Ag8AuTe6 (R-3) by r²SCAN+rVV10 => calculated band gap with spin-orbit coupling 0.00 eV
Fr4MnSb2Cl12 (No. 166) by hybrid DFT (HSE06) => calculated band gap with spin-orbit coupling 3.30 eV
HoPtGe (No. 62) by DFT (r2SCAN) (remark: 4f levels left out) => calculated band gap with spin-orbit coupling 0.00 eV
Pt2Zn3In2 (No. 194) by DFT (r2SCAN) => calculated band gap with spin-orbit coupling 0.00 eV